Simulation summary

Compound	System	Functional	Remark	Quadrupole coupling eQVzz/h of ⁶¹Ni [MHz]
rutile TiO2	Ni_Ti center, charge -1, spin 1/2, about C2h symmetry, nucleus: Ni with 6 O at 1.91 to 2.05 Å, part of the defect and with the most spin	r²SCAN on HSE06 geometries	not checked against measurements	-29.3